Calculated properties

Within r2SCAN on r2SCAN+rVV10 geometries, an N atom (bonded to 2 H and C, and to Ru of the surface) of intact adsorbed (3-aminopropyl)triethoxysilane on Ru(0001) with a quarter monolayer of atomic oxygen adsorbed at hcp hollows in a (2×2) arrangement (at a coverage of 0.57/nm²) is found to have a ground-state Bader charge of N of -1.15 e, a net Bader charge of the core-ionized nitrogen atom, core-hole charge included of -1.23 e and a Bader electrons gained by the adsorbate upon core-hole creation (overestimates the charge transfer) of 0.41.
An N atom (bonded to 2 C and Si, and to Zn of the surface) of intact adsorbed SiMe3(NMe2) on hydroxylated w-ZnO(0001) with a bridging OH coverage of 5.6 nm⁻² (at a coverage of 0.92/nm²) was studied in r2SCAN on r2SCAN+rVV10 geometries (remark: the slab has an unscreened polarization field; a bond of the surface opens), where its ground-state Bader charge of N equals -1.46 e, its net Bader charge of the core-ionized nitrogen atom, core-hole charge included equals -1.31 e and its Bader electrons gained by the adsorbate upon core-hole creation (overestimates the charge transfer) equals 0.18.
The Hf-Mg pair (Hf_Al–Mg_Al) in wurtzite AlN (charge state 0) was studied in r2SCAN, where its QTAIM charge of a single N atom 1.3 Å away from the defect centre equals -2.11 e, its QTAIM charge of a single N atom 2.0 Å away from the defect centre equals -2.36 e, its 2-atom average of the N net atomic charge (Bader) at 2.6 Å from the defect center equals -2.20 e, its 2-atom average of the Al net atomic charge (Bader) at 2.7 Å from the defect center equals 2.40 e, its 2-atom average of the N net atomic charge (Bader) at 3.1 Å from the defect center equals -2.37 e and its QTAIM charge of a single N atom 3.4 Å away from the defect centre equals -2.20 e.
Within r2SCAN on r2SCAN+rVV10 geometries, an N atom (bonded to C and Ta) of intact adsorbed Ta(NtBu)(NEt2)3 on bare β-Si3N4(0001) (coverage 0.67 per nm²) (remark: the surface is metastable, as it has a lower form) is found to have a ground-state Bader charge of N of -1.20 e, a net Bader charge of the core-ionized nitrogen atom, core-hole charge included of -1.09 e and a Bader electrons gained by the adsorbate upon core-hole creation (overestimates the charge transfer) of 0.20.
The N-O pair (N_B–O_N) in h-BN (experimental lattice constants, q = -1) was studied in r2SCAN, where its QTAIM charge of a single N atom 1.2 Å away from the defect centre equals -0.34 e, its 2-atom average of the N net atomic charge (Bader) at 1.9 Å from the defect center equals -1.60 e, its 2-atom average of the B net atomic charge (Bader) at 2.0 Å from the defect center equals 2.27 e, its 2-atom average of the B net atomic charge (Bader) at 2.5 Å from the defect center equals 2.18 e, its QTAIM charge of a single N atom 2.5 Å away from the defect centre equals -2.22 e and its QTAIM charge of a single N atom 2.6 Å away from the defect centre equals -2.22 e.
Li on Ga's site next to N on O's site in β-Ga2O3 (C2/m) (charge +3, on the O site with 3 Ga at 1.84 to 1.94 Å and the Ga site with 4 O at 1.84 to 1.87 Å, atom: N with 2 O at 1.24 to 1.27 Å, 1 Ga at 2.20 Å and 1 Li at 2.36 Å, part of the defect) was studied in r2SCAN, where its ground-state Bader charge of N equals 0.49 e.
N trapped at a vacancy of C in C1 Mo2 (Pbcn) (nitrogen with 6 Mo in its first coordination shell) was studied in r2SCAN, where its net Bader charge of nitrogen equals -1.54 e and its N Bader volume equals 8.7 Å³.
N on P's site at the coherent twin boundary on (111) in Ga1 P1 (F-43m) (rotational twin, defect charge q = 0) was studied in r2SCAN (VASP), where its nitrogen Bader net charge at the nearest site to the fault plane equals -1.4 e, its d_min(N–Ga) at the site closest to the fault plane equals 2.061 Å, its off-site shift Δr(N) at the site closest to the fault equals 0.00 Å, its Q_Bader(N), far from the fault equals -1.4 e, its shortest nearest-neighbour distance d(N–Ga) at a site remote from the fault equals 2.061 Å and its N off-site displacement (far from the fault plane) equals 0.00 Å.
Within r2SCAN on r2SCAN+rVV10 geometries, an N atom (in C6H18N3Ti; bonded to 2 C and Ti) of the adsorbed product of the step Ti(NMe2)4 → Ti(NMe2)3* + NMe2* on pristine Ta(110) (at a coverage of 0.81/nm²) (remark: the product may have lower forms) is found to have a ground-state Bader charge of N of -1.25 e, a net Bader charge of the core-ionized nitrogen atom, core-hole charge included of -1.19 e and a Bader electrons gained by the adsorbate upon core-hole creation (overestimates the charge transfer) of 0.78.
Ru in an interstitial position (Ruᵢ) in wurtzite GaN (charge state 0) was studied in r2SCAN (remark: the ground state's spin is unsure), where its QTAIM charge of a single N atom 1.8 Å away from the defect centre equals -1.29 e, its QTAIM charge of a single N atom 2.2 Å away from the defect centre equals -1.59 e, its 2-atom average of the Ga net atomic charge (Bader) at 2.2 Å from the defect center equals 1.34 e, its QTAIM charge of a single N atom 2.3 Å away from the defect centre equals -1.59 e, its QTAIM charge of a single Ga atom 2.5 Å away from the defect centre equals 1.60 e and its QTAIM charge of a single Ga atom 2.6 Å away from the defect centre equals 1.60 e.
An N atom (bonded to 2 C and Al) of intact adsorbed Al(NMe2)3 on HfO₂(-111) (monoclinic, hydroxylated, 2.3 terminal OH nm⁻² + 2.3 bridging OH nm⁻²) (at a coverage of 0.76/nm²) was studied in r2SCAN on r2SCAN+rVV10 geometries, where its ground-state Bader charge of N equals -1.47 e, its net Bader charge of the core-ionized nitrogen atom, core-hole charge included equals -1.29 e and its Bader electrons gained by the adsorbate upon core-hole creation (overestimates the charge transfer) equals 0.14.
Within r2SCAN on r2SCAN+rVV10 geometries, an N atom (in C4H12NSi; bonded to 2 C and Si) of the adsorbed product of the step N-H* + SiH2(NEt2)2 → N-SiH2(NEt2)* + HNEt2 on NH-terminated TiN(111) (1 ML of NH on the sites of the next N layer) (at a coverage of 1.08/nm²) (remark: an idealized termination; the product may have lower forms) is found to have a ground-state Bader charge of N of -1.53 e.